SCAN predicts that Li2CuO2 (space group C2/c) (-1.5% uniaxial strain along [100], other dimensions held) has a density of states within about 0.2 eV of the Fermi energy of 0.431 states/eV per atom.
PBE+SOC gives Pb3Si2C3 (space group Pm) a density of states within about 0.2 eV of the Fermi energy of 0.292 states/eV per atom.
vdW-DF-C09 gives GeSb2Se4 (space group R-3m) (remark: doubtful) a density of states within about 0.2 eV of the Fermi energy of 0.308 states/eV per atom.
revPBE predicts that GeSi (space group I4̄m2, No. 119) (keeping the SiSn lattice) has a density of states within about 0.2 eV of the Fermi energy of 0.460 states/eV per atom.